Computed values

[RPBE on r2SCAN geometries] WN (tungsten mononitride) [Pm3̄m], tin impurity atoms dissolved, rich limits set by the pure elements or spontaneous vacancies, ignoring other compounds (remark: not checked against measurements; this route is in doubt): W-rich equilibrium activation enthalpy of interstitial diffusion, with its most stable site as the zero of energy = 5.85 eV, N-rich equilibrium activation enthalpy of interstitial diffusion, with its most stable site as the zero of energy = 6.32 eV
[CCSD(T)//ωB97X-D3(BJ)] fragmentation of gaseous Cr(C₆H₆) into Cr⁻ and C₆H₆ upon electron attachment (remark: not checked against measurements): thermodynamic energy threshold E_thr at 0 K = -0.32 eV
[HSE06 (partly with r2SCAN force constants) + T-matrix] C [Fd-3m], interstitial Fe, charge +1, 1 unpaired electron (remark: not checked against measurements; leaves out scattering by the defect's spin or reorientation; from a small supercell, whose images affect the defect strongly): lowest resonant phonon-scattering frequency, sharp or broad, from the scattering phase shifts = 5.6 THz
[r2SCAN+rVV10] AlN(0001) with 3 F per 4 outermost Al atoms, after adsorbing 4.0 HF per nm², 1.00 nm² cell (remark: a rebuilt layer, which a real surface needn't reach; the polar slab has an unscreened field): mean net atomic charge (Bader) before modification, surface N that gains 1 added H neighbours = -2.46 e, average Bader charge on surface N atoms with 1 added H, after surface modification = -2.08 e, dbb(N–Al), mean over intact back bonds, before modification, surface N bonded to 1 added H = 1.928 angstrom, mean bond distance from surface N carrying 1 added H to its back-bonded Al neighbours, intact bonds, after modification = 1.893 angstrom
[r2SCAN] amorphous ternary oxide containing gallium and zinc in a mole ratio of 1 to 5, Zn atom (bonded to 4 O; 3.07 Å from the defect) at interstitial H (charge -1; as a hydroxyl; nearest metals Ga at 2.2 Å, Ga at 2.5 Å, Zn at 2.6 Å, Zn at 2.6 Å and Zn at 2.9 Å) (remark: not checked against measurements; a learned potential made the glass; it may ionize in a larger cell; metals trap two of the electrons, and in HSE06 such forms are almost never as stable as charge +1; without the cell's charged background, about 0.2 eV higher per unit of positive charge; with the core hole its sign may differ): initial-state Zn 1s core-level shift (CLS) from the mean Zn binding energy in the defect-free film = 0.35 eV, initial-state Zn 1s core-level binding energy shift relative to the same atom in the defect-free structure = 0.08 eV
[LAK on r2SCAN geometries] amorphous ternary oxide containing indium and zinc in a mole ratio of 1 to 5, 12 In atoms, defect-free, quenched sample 4 (remark: such values missed their lab check, which had only other elements; a learned potential made the glass): overall mean magnitude of the ¹¹⁵In NMR quadrupolar coupling C_Q = 167 MHz, mean abs(C_Q) of ¹¹⁵In (10 sites, In–O CN = 5) = 180 MHz
[optB86b-vdW on r2SCAN geometries] HfB2 [P6/mmm], Ag on B's site, rich limits set by the pure elements or spontaneous vacancies, ignoring other compounds (remark: not checked against measurements; may not be converged with the cell's size): solution energy of Ag under Hf-rich conditions, relative to bulk Ag = 4.32 eV, solution energy of Ag under B-rich conditions, relative to bulk Ag = 5.88 eV
[RPBE at r2SCAN's lattice] zinc-blende SiGe, vacancy–B complex (VSi–BGe), an ordered alloy, charge 0, C3v symmetry, local vibrational mode: the 2nd highest of 3, in a phonon gap (remark: its lab check passed, but had no case like this; may depend on the cell's size and k-points): ω_harm = 275 1/cm